At the DFT-r2SCAN level, Cl diffusion along the coincidence interface of W(001) with TiN(001) (matched at 8:9 surface cells, rotated by 45°, TiN strained by -0.2% and -0.2%) (remark: this method missed its lab check; an idealized interface; may depend on the cell's width) shows a chlorine interstitial or interstitialcy migration barrier in the [-100] direction of 2.80 eV.